Relaxed structures from a DFT study of interstitial H in GaAlSb2 (P-4m2)

They can include metastable forms and reference structures, such as a clean host or a free molecule. Learned potentials proposed many of the starting structures, and made any amorphous part.

A periodic cell (Al24Ga24HSb48, charge +1), relaxed in r2SCAN+rVV10:
97
Lattice="8.6766 0 -12.2576 4.3383 13.0149 -6.1288 8.6766 4.3383 12.2576" pbc="T T T"
Sb 10.855 8.684 -13.778
Sb 10.855 13.012 -13.771
Sb 15.175 13.004 -13.773
Ga 13.021 8.681 -12.251
Ga 13.015 13.018 -12.237
H 8.627 1.056 -11.489
Sb 17.335 15.176 -10.753
Sb 13.019 6.512 -10.731
Sb 8.681 6.564 -10.723
Sb 13.019 10.845 -10.728
Sb 8.693 10.856 -10.741
Sb 8.674 2.527 -10.491
Al 10.856 6.527 -9.19
Al 10.852 10.854 -9.187
Al 15.189 10.85 -9.191
Al 10.943 2.192 -9.112
Sb 6.515 8.681 -7.65
Sb 15.188 8.682 -7.653
Sb 6.57 13.011 -7.699
Sb 6.496 4.384 -7.607
Sb 10.858 4.38 -7.617
Sb 10.853 8.688 -7.645
Sb 10.85 13.021 -7.646
Sb 15.185 13.017 -7.65
Ga 4.319 4.34 -6.103
Ga 8.679 4.343 -6.104
Ga 13.039 4.352 -6.111
Ga 8.685 8.67 -6.129
Ga 13.025 8.681 -6.129
Ga 8.696 13.006 -6.107
Ga 13.02 13.018 -6.124
Ga 17.354 13.008 -6.134
Sb 4.343 2.166 -4.6
Sb 8.674 2.173 -4.594
Sb 4.339 6.498 -4.589
Sb 8.682 6.514 -4.594
Sb 13.019 6.519 -4.596
Sb 4.338 10.764 -4.573
Sb 8.69 10.835 -4.603
Sb 13.018 10.848 -4.609
Sb 17.355 10.844 -4.61
Sb 13.016 15.187 -4.607
Sb 17.345 15.172 -4.606
Al 6.506 2.175 -3.054
Al 10.846 2.171 -3.057
Al 6.514 6.516 -3.056
Al 10.852 6.516 -3.055
Al 15.203 6.525 -3.083
Al 6.532 10.844 -3.063
Al 10.858 10.847 -3.061
Al 15.187 10.852 -3.074
Al 19.517 10.861 -3.067
Al 10.855 15.185 -3.059
Al 15.179 15.185 -3.063
Al 19.499 15.188 -3.061
Sb 15.118 4.325 -1.58
Sb 2.187 4.349 -1.531
Sb 6.514 4.345 -1.521
Sb 10.844 4.344 -1.522
Sb 6.511 8.682 -1.516
Sb 10.845 8.682 -1.518
Sb 15.171 8.682 -1.53
Sb 10.85 13.015 -1.526
Sb 15.187 13.016 -1.528
Ga 17.354 8.8 -0.06
Ga 8.679 4.341 0.007
Ga 12.996 4.327 0.019
Ga 4.35 4.353 0.001
Ga 8.679 8.677 0.007
Ga 13.01 8.69 0.002
Ga 8.682 13.005 -0.009
Ga 13.021 13.013 -0.008
Ga 17.358 13.048 -0.017
Sb 4.355 2.178 1.515
Sb 8.676 6.509 1.526
Sb 13.007 6.514 1.511
Sb 8.677 10.845 1.521
Sb 13.016 10.852 1.524
Sb 13.016 15.181 1.511
Al 10.831 15.151 3.025
Al 15.195 15.163 3.034
Al 6.511 6.513 3.068
Al 10.843 6.507 3.064
Al 10.845 10.841 3.059
Al 15.18 10.859 3.064
Al 15.088 6.541 3.153
Sb 6.512 4.343 4.603
Sb 10.853 4.339 4.602
Sb 10.853 8.676 4.602
Sb 10.843 13.007 4.599
Ga 13.012 16.964 5.855
Ga 8.684 4.334 6.118
Ga 13.014 4.344 6.127
Ga 8.683 8.684 6.117
Ga 13.013 12.964 6.11
Sb 8.681 6.509 7.631
Al 10.836 6.527 9.174

A periodic cell (Al24Ga24HSb48, charge -1), relaxed in r2SCAN+rVV10:
97
Lattice="8.6766 0 -12.2576 4.3383 13.0149 -6.1288 8.6766 4.3383 12.2576" pbc="T T T"
Ga 13.008 13.011 -18.364
Al 10.836 6.524 -15.298
Al 10.856 10.855 -15.262
Sb 15.135 13.035 -13.797
Sb 10.871 8.682 -13.727
Sb 10.878 13.012 -13.715
Ga 8.675 8.675 -12.238
Ga 13.03 8.755 -12.157
Ga 13.036 12.934 -12.153
Ga 8.677 13.008 -12.232
Sb 8.654 2.181 -10.735
Sb 8.645 6.508 -10.707
Sb 13.007 6.514 -10.72
Sb 8.701 10.84 -10.707
Sb 17.36 15.171 -10.737
Sb 13.247 10.842 -10.534
Al 6.508 2.156 -9.153
Al 10.822 2.181 -9.203
Al 10.832 6.509 -9.178
Al 6.518 10.838 -9.173
Al 10.927 10.844 -9.227
Al 15.743 10.846 -8.938
Sb 10.841 8.687 -7.651
Sb 6.509 4.348 -7.647
Sb 10.843 4.336 -7.642
Sb 15.204 8.62 -7.605
Sb 6.508 8.66 -7.642
Sb 6.513 13 -7.618
Sb 10.843 12.996 -7.647
Sb 15.203 13.072 -7.606
Ga 4.337 4.324 -6.128
Ga 8.673 4.332 -6.115
Ga 13.023 4.326 -6.127
Ga 4.34 8.675 -6.118
Ga 8.678 8.67 -6.118
Ga 13.011 8.675 -6.131
Ga 8.685 13.007 -6.103
Ga 13.012 13.011 -6.128
Ga 17.35 13.091 -6.06
Sb 4.337 2.164 -4.582
Sb 8.68 2.161 -4.592
Sb 4.316 6.494 -4.608
Sb 8.679 6.501 -4.589
Sb 13.03 6.498 -4.613
Sb 4.329 10.84 -4.583
Sb 8.681 10.835 -4.584
Sb 13.027 10.842 -4.602
Sb 17.356 10.85 -4.608
Sb 13.03 15.19 -4.612
Sb 17.341 15.219 -4.504
Al 10.851 2.185 -3.057
Al 6.484 6.49 -3.076
Al 10.87 6.498 -3.073
Al 10.859 10.841 -3.055
Al 15.197 10.85 -3.052
Al 2.179 2.156 -3.021
Al 6.513 2.16 -3.045
Al 15.151 6.516 -3
Al 6.505 10.843 -3.049
Al 15.152 15.177 -2.999
Sb 2.162 4.344 -1.506
Sb 6.502 4.334 -1.513
Sb 10.861 4.347 -1.511
Sb 15.164 4.334 -1.488
Sb 6.456 8.65 -1.539
Sb 10.899 8.655 -1.536
Sb 15.14 8.702 -1.48
Sb 10.897 13.03 -1.541
Sb 15.157 12.993 -1.473
Ga 8.677 8.607 -0.116
Ga 8.678 13.08 -0.117
Ga 4.334 4.343 0.019
Ga 8.683 4.347 -0.001
Ga 17.333 8.694 0.006
Ga 13.006 4.338 0.051
Ga 12.998 8.76 0.11
Ga 13.001 12.923 0.095
Sb 8.679 10.844 1.236
Sb 4.339 2.169 1.541
Sb 8.674 6.514 1.52
Sb 13.023 15.161 1.538
Sb 13.017 6.518 1.551
Sb 12.78 10.845 1.73
Al 15.099 10.844 3.038
Al 6.532 2.177 3.055
Al 6.504 6.494 3.071
Al 10.839 6.491 3.075
Al 10.852 15.197 3.074
Al 10.295 10.847 3.32
H 8.679 10.846 4.176
Sb 6.522 4.329 4.615
Sb 10.83 4.342 4.644
Sb 10.821 8.616 4.654
Sb 10.825 13.073 4.658
Ga 8.668 4.335 6.175
Ga 8.674 8.605 6.202
Sb 8.66 6.469 7.749

A periodic cell (Al24Ga24HSb48, atomic moments summing to 0.5 μB), relaxed in r2SCAN+rVV10:
97
Lattice="8.6766 0 -12.2576 4.3383 13.0149 -6.1288 8.6766 4.3383 12.2576" pbc="T T T"
Sb 10.842 8.684 -13.781
Sb 10.851 13.006 -13.787
Sb 15.164 13.002 -13.795
Ga 13.008 8.676 -12.252
Ga 13.01 13.016 -12.249
H 8.669 1.08 -11.51
Sb 8.69 10.867 -10.752
Sb 17.331 15.161 -10.757
Sb 13.01 6.506 -10.73
Sb 8.674 6.586 -10.734
Sb 13.01 10.845 -10.73
Sb 8.673 2.688 -10.372
Al 10.84 6.512 -9.19
Al 15.18 10.843 -9.191
Al 10.842 10.852 -9.188
Al 15.181 15.178 -9.191
Al 10.923 2.215 -9.105
Sb 6.505 8.669 -7.654
Sb 15.176 8.673 -7.651
Sb 6.544 12.97 -7.706
Sb 6.472 4.375 -7.6
Sb 10.878 4.381 -7.594
Sb 10.842 8.681 -7.65
Sb 10.843 13.019 -7.644
Sb 15.181 13.011 -7.649
Ga 4.344 0.013 -6.135
Ga 4.312 4.347 -6.092
Ga 8.673 4.338 -6.116
Ga 13.039 4.364 -6.08
Ga 8.672 8.668 -6.128
Ga 13.01 8.674 -6.125
Ga 8.67 13.001 -6.126
Ga 13.013 13.014 -6.124
Ga 17.353 13.005 -6.131
Sb 4.328 2.169 -4.6
Sb 8.668 2.167 -4.595
Sb 4.32 6.493 -4.576
Sb 8.673 6.507 -4.595
Sb 13.028 6.53 -4.569
Sb 4.332 10.761 -4.616
Sb 8.671 10.837 -4.605
Sb 13.009 10.844 -4.606
Sb 17.347 10.837 -4.608
Sb 13.007 15.185 -4.603
Sb 17.348 15.174 -4.609
Al 6.495 2.171 -3.059
Al 6.502 6.512 -3.054
Al 10.843 6.511 -3.053
Al 15.203 6.503 -3.053
Al 6.496 10.835 -3.079
Al 10.841 10.84 -3.064
Al 15.178 10.844 -3.07
Al 19.506 10.851 -3.054
Al 15.178 15.181 -3.069
Al 19.52 15.177 -3.079
Sb 15.135 4.288 -1.587
Sb 2.17 4.331 -1.53
Sb 6.503 4.34 -1.519
Sb 10.84 4.335 -1.523
Sb 6.502 8.681 -1.516
Sb 10.84 8.678 -1.513
Sb 15.181 8.676 -1.524
Sb 10.838 13.009 -1.526
Sb 15.179 13.015 -1.531
Ga 4.334 4.341 0.002
Ga 8.672 4.335 0.002
Ga 13.011 4.32 -0.004
Ga 8.67 8.672 0.01
Ga 13.014 8.675 0.003
Ga 17.353 8.805 -0.033
Ga 8.657 12.997 -0.02
Ga 13.013 13.008 -0.009
Ga 17.353 13.063 -0.014
Sb 4.337 2.165 1.517
Sb 8.669 6.502 1.528
Sb 13.006 6.497 1.513
Sb 8.672 10.844 1.524
Sb 13.009 10.842 1.521
Sb 13.012 15.174 1.513
Al 10.821 15.139 3.023
Al 15.199 15.152 3.028
Al 6.501 2.168 3.068
Al 6.501 6.501 3.07
Al 10.841 6.501 3.063
Al 15.099 6.547 3.147
Al 10.841 10.834 3.063
Al 15.18 10.843 3.061
Sb 6.505 4.335 4.614
Sb 10.851 4.333 4.602
Sb 10.844 8.668 4.606
Sb 10.843 12.998 4.603
Ga 13.007 17.095 5.946
Ga 8.681 4.33 6.122
Ga 8.673 8.671 6.122
Ga 13.012 12.953 6.121
Sb 8.676 6.5 7.644
Al 10.835 6.493 9.19

A periodic cell (Al24Ga24HSb48, charge +1), relaxed in r2SCAN+rVV10:
97
Lattice="8.6766 0 -12.2576 4.3383 13.0149 -6.1288 8.6766 4.3383 12.2576" pbc="T T T"
Ga 13.013 13.015 -18.362
Al 10.853 10.837 -15.31
Sb 10.846 8.67 -13.767
Sb 10.846 13.012 -13.778
Sb 15.184 13.013 -13.779
Ga 13.02 8.672 -12.251
Ga 8.688 13 -12.251
Ga 13.015 13.021 -12.263
Ga 8.676 4.332 -12.23
Ga 8.679 8.669 -12.246
Sb 8.675 2.17 -10.717
Sb 8.682 6.51 -10.72
Sb 13.018 6.509 -10.724
Sb 8.679 10.843 -10.726
Sb 12.997 10.858 -10.749
Sb 17.352 15.176 -10.729
Al 6.504 2.162 -9.184
Al 10.848 2.162 -9.187
Al 6.514 6.502 -9.184
Al 10.852 6.502 -9.184
Al 6.518 10.828 -9.185
Al 10.847 10.844 -9.187
Al 15.168 10.877 -9.232
Al 15.186 15.178 -9.19
Sb 15.113 8.695 -7.701
Sb 10.843 13.015 -7.65
Sb 6.515 4.334 -7.645
Sb 10.841 4.334 -7.649
Sb 6.513 8.67 -7.639
Sb 10.837 8.676 -7.647
Sb 6.515 12.983 -7.615
Sb 15.18 13.014 -7.646
Ga 8.681 4.334 -6.117
Ga 13 4.319 -6.124
Ga 4.364 4.357 -6.108
Ga 4.345 8.684 -6.125
Ga 8.677 8.672 -6.114
Ga 12.986 8.698 -6.107
Ga 8.694 13.005 -6.106
Ga 13.01 13.023 -6.133
Ga 17.346 13.065 -6.13
Sb 4.355 2.17 -4.617
Sb 8.682 2.169 -4.601
Sb 4.353 6.526 -4.598
Sb 8.678 6.507 -4.597
Sb 13 6.509 -4.621
Sb 4.34 10.847 -4.594
Sb 8.682 10.841 -4.592
Sb 13.005 10.868 -4.601
Sb 17.353 10.922 -4.558
Sb 13.017 15.19 -4.604
Sb 17.355 15.202 -4.58
Al 6.518 2.167 -3.061
Al 2.201 6.504 -3.054
Al 6.517 6.505 -3.053
Al 10.842 6.503 -3.059
Al 6.511 10.843 -3.06
Al 10.844 10.84 -3.053
Al 15.154 10.844 -3.054
Al 10.847 15.17 -3.072
Al 15.18 15.176 -3.063
Al 2.266 2.152 -2.989
Al 15.089 6.499 -2.994
Sb 2.161 4.347 -1.503
Sb 6.505 4.335 -1.519
Sb 10.85 4.334 -1.523
Sb 15.173 4.318 -1.488
Sb 6.505 8.678 -1.518
Sb 10.846 8.672 -1.518
Sb 15.188 8.685 -1.502
Sb 10.845 13.013 -1.519
Sb 15.192 13.016 -1.516
Ga 4.344 4.336 0.009
Ga 8.68 4.329 -0.009
Ga 12.997 4.335 0.022
Ga 8.675 8.678 -0.006
Ga 13.005 8.663 0.006
Ga 8.675 13.012 -0.005
Ga 13.017 12.976 -0.015
Sb 4.336 2.171 1.529
Sb 8.677 6.508 1.509
Sb 13.013 6.509 1.538
Sb 8.681 10.849 1.519
Sb 13.038 10.836 1.514
Sb 13.013 15.114 1.548
Al 10.866 10.877 3.031
Al 6.523 6.488 3.051
Al 10.829 6.488 3.052
Al 10.833 15.174 3.074
Sb 6.487 4.327 4.605
Sb 10.857 4.334 4.613
Sb 10.911 8.692 4.559
Sb 10.844 13.013 4.623
Ga 8.673 9.07 5.858
Ga 8.669 4.19 6.079
H 8.675 7.536 6.775
Sb 8.678 6.147 7.882

A periodic cell (Al24Ga24HSb48, charge +1), relaxed in r2SCAN+rVV10 with forces of up to 0.22 eV/Å left:
97
Lattice="8.6766 0 -12.2576 4.3383 13.0149 -6.1288 8.6766 4.3383 12.2576" pbc="T T T"
Al 10.874 10.839 -15.314
Sb 10.835 8.683 -13.762
Sb 10.844 13.006 -13.77
Sb 15.182 13.015 -13.778
Ga 13.019 13.008 -12.255
Ga 8.674 4.339 -12.235
Ga 8.674 8.669 -12.232
Ga 13.017 8.67 -12.248
Ga 8.677 13.006 -12.25
Sb 8.676 2.17 -10.727
Sb 8.675 6.509 -10.718
Sb 13.011 6.506 -10.729
Sb 8.68 10.848 -10.722
Sb 13.016 10.845 -10.726
Sb 17.353 15.19 -10.738
Al 6.512 2.157 -9.187
Al 10.846 2.164 -9.192
Al 6.503 6.501 -9.187
Al 10.848 6.501 -9.187
Al 6.511 10.836 -9.187
Al 10.85 10.837 -9.187
Al 15.197 10.824 -9.206
Sb 6.505 4.334 -7.655
Sb 10.844 4.335 -7.652
Sb 10.833 13.014 -7.653
Sb 15.108 13.032 -7.701
Sb 6.512 8.67 -7.644
Sb 10.837 8.673 -7.647
Sb 15.163 8.665 -7.647
Sb 6.511 13.006 -7.643
Ga 17.345 13.392 -6.395
Ga 4.346 4.32 -6.129
Ga 8.674 4.344 -6.14
Ga 13.011 4.336 -6.136
Ga 4.359 8.691 -6.109
Ga 8.678 8.671 -6.117
Ga 12.997 8.655 -6.124
Ga 8.675 13.008 -6.117
Ga 12.977 13.038 -6.108
H 17.381 11.813 -5.538
Sb 4.337 2.166 -4.601
Sb 8.657 2.18 -4.625
Sb 4.353 6.503 -4.619
Sb 8.679 6.505 -4.601
Sb 13.01 6.5 -4.6
Sb 8.677 10.844 -4.599
Sb 12.999 10.847 -4.626
Sb 4.349 10.862 -4.601
Sb 12.999 15.206 -4.6
Sb 17.349 15.252 -4.56
Sb 17.354 10.49 -4.389
Al 2.177 2.149 -3.061
Al 6.506 2.167 -3.064
Al 10.824 2.201 -3.105
Al 6.515 6.506 -3.061
Al 10.844 6.503 -3.062
Al 15.169 6.494 -3.058
Al 6.515 10.841 -3.056
Al 10.84 10.839 -3.061
Al 10.837 15.176 -3.056
Al 15.149 15.178 -3.054
Al 2.262 6.492 -2.996
Al 15.088 10.841 -3.005
Sb 2.171 4.308 -1.493
Sb 6.5 4.338 -1.525
Sb 10.834 4.339 -1.519
Sb 15.178 4.335 -1.507
Sb 6.502 8.675 -1.518
Sb 10.846 8.673 -1.52
Sb 15.177 8.658 -1.497
Sb 10.844 13.008 -1.521
Sb 15.187 13.02 -1.502
Ga 0.004 0.006 0
Ga 4.351 4.327 0.018
Ga 8.665 4.346 -0.004
Ga 12.999 4.384 -0.004
Ga 8.675 8.666 -0.006
Ga 12.999 8.671 0.015
Ga 8.674 13.019 -0.007
Ga 13.002 12.991 0.001
Sb 4.338 2.164 1.533
Sb 8.674 6.512 1.526
Sb 13.014 6.522 1.544
Sb 8.675 10.849 1.51
Sb 13.013 10.841 1.536
Sb 13.035 15.162 1.51
Al 10.864 15.215 3.027
Al 6.505 6.494 3.058
Al 10.84 6.496 3.061
Al 10.829 10.824 3.051
Sb 6.503 4.334 4.607
Sb 10.851 4.337 4.61
Sb 10.852 8.667 4.611
Sb 10.908 13.03 4.556
Ga 8.676 4.284 6.109
Ga 8.669 8.512 6.085
Sb 8.672 6.418 7.674

A periodic cell (Al24Ga24HSb48, charge +1), relaxed in r2SCAN+rVV10:
97
Lattice="8.6766 0 -12.2576 4.3383 13.0149 -6.1288 8.6766 4.3383 12.2576" pbc="T T T"
Sb 10.864 8.668 -13.789
Sb 10.899 13.007 -13.811
Sb 15.19 13.025 -13.783
Ga 13.027 8.669 -12.258
Ga 13.043 13.037 -12.24
H 8.411 11.977 -11.465
Sb 8.685 2.166 -10.739
Sb 8.678 6.473 -10.727
Sb 13.021 6.511 -10.735
Sb 13.034 10.854 -10.75
Sb 17.357 15.198 -10.735
Sb 8.655 10.507 -10.508
Al 10.851 2.176 -9.196
Al 10.856 6.508 -9.2
Al 15.197 10.851 -9.195
Al 10.933 10.864 -9.14
Sb 6.512 4.336 -7.652
Sb 10.853 4.347 -7.655
Sb 15.184 8.684 -7.656
Sb 15.186 13.022 -7.658
Sb 6.48 8.626 -7.594
Sb 10.844 8.67 -7.641
Sb 6.515 13.019 -7.645
Sb 10.841 13.044 -7.637
Ga 13.015 4.346 -6.128
Ga 8.687 4.354 -6.139
Ga 8.676 8.681 -6.112
Ga 13.026 8.68 -6.125
Ga 8.675 13.017 -6.111
Ga 13.029 13.026 -6.13
Ga 17.355 13.011 -6.143
Sb 8.691 2.196 -4.608
Sb 4.341 2.264 -4.574
Sb 4.331 6.528 -4.58
Sb 8.681 6.514 -4.601
Sb 13.015 6.518 -4.606
Sb 4.337 10.865 -4.602
Sb 8.679 10.854 -4.597
Sb 13.013 10.859 -4.614
Sb 17.352 10.856 -4.609
Sb 13.017 15.203 -4.61
Sb 17.355 15.189 -4.627
Al 6.538 2.182 -3.065
Al 10.857 2.175 -3.064
Al 6.514 6.515 -3.063
Al 10.851 6.513 -3.066
Al 15.176 6.514 -3.063
Al 10.853 10.847 -3.066
Al 15.182 10.846 -3.08
Al 6.506 10.855 -3.067
Al 15.196 15.178 -3.09
Al 19.509 15.161 -3.087
Sb 2.169 4.33 -1.514
Sb 6.515 4.348 -1.523
Sb 10.854 4.347 -1.528
Sb 15.183 4.347 -1.528
Sb 6.507 8.691 -1.531
Sb 10.851 8.683 -1.526
Sb 15.183 8.688 -1.529
Sb 10.841 13.019 -1.527
Sb 15.156 13.021 -1.534
Ga 17.347 12.905 -0.074
Ga 4.346 4.339 -0.004
Ga 8.69 4.35 -0.01
Ga 13.018 4.345 -0.01
Ga 17.347 4.341 -0.009
Ga 8.678 8.7 -0.019
Ga 13.019 8.681 -0.01
Ga 17.348 8.653 -0.01
Ga 8.68 13.026 0.001
Ga 12.997 13.005 0.002
Sb 4.346 2.183 1.527
Sb 8.661 6.535 1.497
Sb 13.019 6.517 1.514
Sb 13.012 10.847 1.523
Sb 8.681 10.861 1.517
Sb 13.01 15.187 1.512
Al 15.192 6.518 3.043
Al 10.829 6.553 3.016
Al 6.515 2.173 3.066
Al 6.513 6.513 3.063
Al 15.176 10.835 3.059
Al 10.844 10.856 3.06
Al 10.843 15.192 3.061
Al 15.081 15.134 3.165
Sb 10.771 4.369 4.543
Sb 6.504 4.346 4.605
Sb 10.841 8.691 4.6
Sb 10.846 13.025 4.602
Ga 13.001 4.722 5.866
Ga 8.653 4.36 6.149
Ga 8.675 8.688 6.121
Ga 13.013 8.741 6.108
Ga 12.981 13.016 6.161
Sb 8.666 6.532 7.654
Al 10.823 6.505 9.192
Al 10.834 10.824 9.193

A periodic cell (Al12Ga12HSb24, charge -1), relaxed in r2SCAN+rVV10 with forces of up to 0.31 eV/Å left:
49
Lattice="-4.3383 -8.6766 -6.1288 4.3383 -8.6766 6.1288 -8.6766 4.3383 6.1288" pbc="T T T"
Al -2.178 -10.92 -3.063
Al -6.486 -6.548 -3.081
Sb -2.135 -4.382 -1.572
Sb -2.159 -13.071 -1.507
Sb -6.493 -8.732 -1.547
Sb -2.153 -8.738 -1.538
Sb -6.509 -4.414 -1.498
Ga -4.323 -8.773 -0.011
Ga -8.722 -4.422 -0.004
Ga -4.287 -4.411 -0.025
Ga -0.046 -8.743 0.089
Sb 0.016 -15.229 1.486
Sb -4.341 -10.919 1.537
Sb -0.005 -10.947 1.538
Sb -8.75 -6.619 1.462
Sb -4.255 -6.588 1.473
Sb -0.006 -6.539 1.544
Sb -8.713 -2.224 1.464
Sb -4.314 -2.241 1.502
Sb 0.008 -2.244 1.499
H -6.514 -4.448 1.813
Al -6.511 -5.874 2.647
Al -6.527 -2.377 2.975
Al -10.84 -2.225 3.045
Al -2.158 -2.226 3.049
Al -2.167 -10.931 3.083
Al -6.5 -10.773 3.116
Al -2.16 -6.565 3.095
Sb -6.503 -8.459 4.408
Sb -6.504 -0.111 4.507
Sb -6.523 -13.019 4.551
Sb -2.178 -8.748 4.609
Sb 2.172 -8.727 4.595
Sb -2.178 -4.383 4.611
Sb -6.53 -4.325 4.773
Ga -8.571 -8.73 6.049
Ga -4.438 -8.738 6.041
Ga 0 -8.744 6.13
Ga 0 -4.407 6.139
Ga -8.64 -0.067 6.084
Ga -4.364 -0.099 6.071
Ga -8.662 4.278 6.116
Ga -4.316 -4.39 6.188
Sb -4.316 -6.595 7.625
Sb 0.001 -6.575 7.655
Sb -4.311 -2.209 7.667
Al -2.176 -6.552 9.202
Al -6.483 -6.547 9.167
Al -6.497 -2.209 9.192

A periodic cell (Al12Ga12HSb24, charge -1), relaxed in r2SCAN+rVV10 with forces of up to 0.11 eV/Å left:
49
Lattice="-4.3383 -8.6766 -6.1288 4.3383 -8.6766 6.1288 -8.6766 4.3383 6.1288" pbc="T T T"
Al -2.169 -10.87 -3.046
Al -6.526 -6.544 -2.987
Al -2.186 -6.53 -3.025
Sb -2.143 -13.049 -1.535
Sb -6.533 -8.728 -1.473
Sb -2.193 -8.708 -1.495
Sb -6.544 -4.359 -1.481
Sb -2.19 -4.377 -1.467
Ga -0.019 -8.719 0.033
Ga -4.356 -8.714 0.051
Ga -8.674 -4.37 0.106
Ga -4.371 -4.382 0.051
Ga -0.088 -0.053 0.147
Sb -4.321 -10.898 1.533
Sb -0.004 -10.903 1.54
Sb -8.679 -6.575 1.541
Sb -0.001 -6.535 1.531
Sb -0.038 -15.196 1.59
Sb -4.358 -6.548 1.573
Sb -0.034 -2.261 1.588
Sb -8.681 -2.182 1.573
Sb -4.367 -2.221 1.583
Al -6.539 -11.121 2.98
Al -2.172 -10.88 3.087
Al 2.149 -10.899 3.106
Al -6.538 -6.558 3.114
Al 2.162 -6.553 3.085
Al -2.166 -6.526 3.09
Al -2.193 -2.235 3.132
Al -6.533 -2.086 3.151
Sb -6.528 -8.809 4.522
Sb -6.533 0.22 4.456
Sb -2.189 -8.709 4.622
Sb 2.154 -8.722 4.639
Sb -6.571 -4.336 4.576
Sb -2.19 -4.396 4.676
Sb -6.566 -13.001 4.846
Ga -8.647 -8.729 6.122
Ga -4.401 -8.745 6.106
Ga -4.432 -4.39 6.13
Ga 0.043 -4.393 6.139
Ga -8.606 -0.04 6.091
Ga -4.456 -0.035 6.08
Ga -0.023 -8.756 6.159
Sb -4.421 -6.571 7.623
Sb 0.064 -6.569 7.639
Sb -4.397 -2.208 7.621
H -2.216 -4.337 8.009
Al -2.183 -5.845 8.831

A periodic cell (Al12Ga12HSb24, charge +1), relaxed in HSE06 with forces of up to 0.16 eV/Å left:
49
Lattice="-4.3383 -8.6766 -6.1288 4.3383 -8.6766 6.1288 -8.6766 4.3383 6.1288" pbc="T T T"
Al -6.611 -6.484 -2.974
Sb -2.192 -13.016 -1.539
Sb -6.498 -8.683 -1.516
Sb -2.172 -8.694 -1.514
Sb -6.522 -4.303 -1.494
Sb -2.168 -4.309 -1.496
Ga -4.337 -8.674 0.02
Ga -8.679 -4.343 0.048
Ga -4.343 -4.343 0.023
H -0.071 -16.291 0.792
Sb -4.339 -10.847 1.532
Sb -0.024 -10.816 1.524
Sb -8.661 -6.526 1.527
Sb -4.332 -6.508 1.533
Sb 0.002 -6.525 1.534
Sb -8.671 -2.158 1.526
Sb -4.343 -2.178 1.537
Sb 0.003 -2.241 1.563
Sb -0.002 -14.836 1.774
Al -6.522 -10.834 3.044
Al -2.182 -10.831 3.077
Al -10.815 -6.506 3.066
Al -6.498 -6.508 3.068
Al -2.166 -6.499 3.07
Al -6.508 -2.177 3.073
Al -2.189 -2.164 3.076
Al -10.751 -2.157 3.155
Sb -6.44 -13.028 4.545
Sb 2.095 -8.698 4.536
Sb -6.494 -8.683 4.588
Sb -2.171 -8.664 4.6
Sb -6.506 -4.343 4.594
Sb -2.174 -4.335 4.598
Sb -6.506 -0.007 4.593
Ga -8.681 3.934 5.835
Ga -4.336 -8.671 6.129
Ga -0.02 -8.701 6.145
Ga -8.682 -8.57 6.06
Ga -8.667 -4.324 6.124
Ga -4.343 -4.344 6.122
Ga -0.015 -4.324 6.13
Ga -8.66 -0.04 6.135
Ga -4.342 -0.005 6.121
Sb -4.334 -6.51 7.644
Sb 0.001 -6.51 7.624
Sb -4.338 -2.174 7.634
Al -6.517 -6.538 9.152
Al -2.157 -6.54 9.164
Al -6.491 -2.158 9.174

A periodic cell (Al12Ga12HSb24, net moment 1 μB), relaxed in HSE06 with forces of up to 0.31 eV/Å left:
49
Lattice="-4.3383 -8.6766 -6.1288 4.3383 -8.6766 6.1288 -8.6766 4.3383 6.1288" pbc="T T T"
Al -6.601 -6.47 -2.981
Al -2.109 -6.454 -2.963
Sb -2.188 -13.03 -1.544
Sb -6.501 -8.688 -1.533
Sb -2.166 -8.679 -1.529
Sb -6.548 -4.309 -1.473
Sb -2.145 -4.298 -1.467
Ga -4.334 -8.681 0.004
Ga 0.02 -4.354 0.033
Ga -8.709 -4.335 0.046
Ga -4.346 -4.343 0.014
H 0.015 -16.275 0.776
Sb -4.337 -10.854 1.523
Sb -0.021 -10.806 1.5
Sb -8.678 -6.529 1.53
Sb -4.335 -6.514 1.527
Sb 0.004 -6.516 1.53
Sb -8.699 -2.156 1.539
Sb -4.344 -2.18 1.534
Sb 0.009 -2.227 1.541
Sb -0.012 -14.645 1.893
Al -6.514 -10.872 3.05
Al -2.171 -10.857 3.066
Al -10.839 -6.513 3.071
Al -6.505 -6.52 3.06
Al -2.166 -6.515 3.067
Al -6.517 -2.18 3.065
Al -2.171 -2.178 3.061
Sb -6.457 -13.074 4.529
Sb 2.128 -8.743 4.52
Sb -6.504 -8.699 4.576
Sb -2.171 -8.687 4.593
Sb -6.51 -4.349 4.587
Sb -2.175 -4.346 4.594
Sb -6.512 -0.018 4.598
Ga -8.675 4.059 5.924
Ga -4.343 -8.684 6.118
Ga 0.011 -8.716 6.109
Ga -8.688 -8.573 6.067
Ga -8.67 -4.307 6.128
Ga -4.344 -4.349 6.121
Ga -0.009 -4.343 6.13
Ga -4.34 -0.012 6.12
Sb -4.337 -6.523 7.635
Sb 0.009 -6.538 7.612
Sb -4.342 -2.179 7.642
Al -6.526 -6.557 9.141
Al -2.149 -6.559 9.15
Al -6.503 -2.192 9.187
